Computed values

RPBE ΔSCF on r2SCAN+rVV10 geometries gives a surface Rh atom (bonded to H and 9 Rh; level with the adsorbate-free surface's top heavy atom; one of 6 alike) beside reacted SiH4 (split into SiH (on Rh) and 3 × H (on Rh)) on pristine rhodium (111) substrate (coverage = 1.01/nm2) (remark: its lab check passed, but had no case like this; other products may be lower) a Rh 3d5/2 core-level binding energy relative to E_F (calibrated against one experimental peak) of 306.82 eV and a Rh 3d5/2 BE shift from the substrate signal of -0.40 eV.